Computed values

crystal  case  theory  remark  result
wz-GaN with a cation-site Gd concentration of 25%  fully relaxed, single Ga₃₆Gd₁₂N₄₈ SQS  r2SCAN+rVV10  -  V/N_cation 25.74 Å3; axial ratio c/a 1.585; average internal cell parameter u, in units of c 0.3847
wurtzite GaN with Ca on 4.17% of the cation sites and Ti on 4.17% of the cation sites  stress-free, one quasi-random Ga44Ca2Ti2N48 cell, lowest unconstrained path found for polarization reversal in 48 formula units  r2SCAN+rVV10  -  V/N_cation at the transition state 23.70 Å3; saddle-point c/a ratio 1.643; calculated bandgap energy (at the transition state) 2.17 eV
polar orthorhombic (Pca21) Hf0.5Zr0.5O2 with Al on 12.5% of the cation sites and Ta on 12.5% of the cation sites  stress-free, one quasi-random Hf12Zr12Al4Ta4O64 cell, uniform polarization reversal with the polar and spacer layers swapping roles  r2SCAN+rVV10  -  V/N_cation at the transition state 34.15 Å3; calculated bandgap energy (at the transition state) 4.33 eV
non-polar Pbcn phase of Hf₀.₅Zr₀.₅O₂ with 12.5% of the cations replaced by Sb and 3.12% of the O sites vacant for charge compensation  fully relaxed, single Hf₁₄Zr₁₄Sb₄O₆₂ SQS  r2SCAN+rVV10  -  V/N_cation 36.81 Å3
zinc-blende-type GaN alloyed with Sc at a cation fraction of 33.3%  fully relaxed, single Ga₃₂Sc₁₆N₄₈ SQS  r2SCAN+rVV10  -  V/N_cation 24.56 Å3
tetragonal (P42/nmc) HfO2 with Al on 12.5% of the cation sites and compensating vacancies on 3.12% of the O sites  clamped to the polar phase's (001) plane at +2% biaxial strain, in its own lowest orientation, one quasi-random Hf28Al4O62 cell  r2SCAN+rVV10  the tetragonal cell is distorted, and is tetragonal only on average  V/N_cation 33.67 Å3; σ_∥ (mean in-plane stress, tensile positive) 4.7 GPa
rock salt Ga0.75Sc0.25N with La on 8.33% of the cation sites  stress-free, one quasi-random Ga32Sc12La4N48 cell  r2SCAN+rVV10  -  V/N_cation 22.34 Å3
polar orthorhombic (Pca21) Hf₀.₅Zr₀.₅O₂ with Ca on 3.12% of the cation sites and compensating vacancies on 1.56% of the O sites  (111) film, -1% biaxial strain, Zr₁₆Hf₁₅CaO₆₃ SQS cell, homogeneous polarization switching via Pbcm with O crossing the cation planes  r2SCAN+rVV10  -  V/N_cation at the transition state 32.72 Å3; calculated bandgap energy (at the transition state) 3.69 eV